crystal	symmetry	system	method	remark	result
Ga2ZnCo3 (001)	P4/mmm	a half-occupied layer of Zn termination above Co	DFT (r2SCAN)	-	outer atoms move out from slab middle (Zn) -0.09 Å
monoclinic ZrO2	P21/c	Ta on Zr's site next to interstitial H	hybrid DFT (HSE06)	-	binding energy (positive if they attract) (Ta_Zr(+1) + H_i(+1) → Ta_Zr–H_i(+2)) -0.11 eV; binding energy (positive if they attract) (Ta_Zr(+1) + H_i(-1) → Ta_Zr–H_i(0)) 0.46 eV; binding energy (positive if they attract) (Ta_Zr(0) + H_i(-1) → Ta_Zr–H_i(-1)) 0.13 eV
MgCu2SiTe3S (001)	Cm	a half-occupied layer of Cu termination above 2 Te, from the bulk band edges	hybrid DFT (HSE06)	-	electron affinity 3.32 eV
zinc blende aluminum phosphide	-	P antisite on the Al site (P_{Al}), in the growth regime where the defect forms most readily	r²SCAN with HSE06 band edges	-	formation energy with Fermi level in mid gap 1.43 eV
AgAlS2O8 (001)	C2/m	a half-occupied layer of Ag termination above O	DFT (r2SCAN)	-	empty surface states below conduction bottom 0.99 eV; tensile surface stress averaged over directions -0.2 N/m
rock salt barium sulfide	Fm-3m	substitutional N impurity at the S site (N_{S})	r²SCAN+rVV10 with HSE06 band edges	further charges may be stable	zero phonon line (hole capture at charge -1) 2.09 eV; relaxation energy (hole capture at charge -1) 0.62 eV; mean phonon energy (hole capture at charge -1) 18 meV; lower bound on the Huang Rhys factor (hole capture at charge -1) 33.4; classical barrier to nonradiative capture (hole capture at charge -1) 0.88 eV; emission peak if radiative (hole capture at charge -1) 1.47 eV
diamond cubic Si	Fd-3m	C on Si's site, in the growth that favours it most	r²SCAN with HSE06 band edges	-	formation energy with Fermi level at valence band top (charge 0) 2.21 eV; formation energy with Fermi level at valence band top (charge -1) 3.94 eV
ordered Ba0.25Sr0.25Ca0.5S (001)	Imma	S termination above SrCa, from the bulk band edges	r²SCAN+rVV10	-	ionization potential 5.04 eV
PtSiSb	Pbca	substitutional Te impurity at the Sb site (Te_{Sb})	DD-RSH-CAM	-	transition level above valence band (+1/0) 0.16 eV; transition level below conduction band (+1/0) 0.00 eV
AgSbTeO6 (10-12)	P-31c	2 O termination above 2 O and SbTe	DFT (r2SCAN)	-	surface energy 0.86 J/m²
α-alumina	R-3c	Ca–vacancy defect pair (Ca_{Al}–V_{Al})	DFT (r2SCAN)	Ca_Al–v_Al(-1) can rearrange into a lower defect; Ca_Al–v_Al can rearrange into a lower defect; v_Al can rearrange into a lower defect	binding energy (positive if they attract) (Ca_Al(-1) + v_Al(0) → Ca_Al–v_Al(-1)) 0.62 eV
ordered Hf0.5Ti1.5P	I4mm	neutral vacancy on the P sublattice (V_{P}), lattice site 2a (0 0 0.81), μ_P at the P-rich limit	DFT (r2SCAN)	-	defect formation energy 5.04 eV